Calculated properties

1. interface of CoSi2(001) on Si(001), sevenfold: HSE06 hybrid DFT (remark: an idealized interface; the same calculation in r2SCAN failed its lab check) electron barrier 0.68 eV, hole barrier 0.47 eV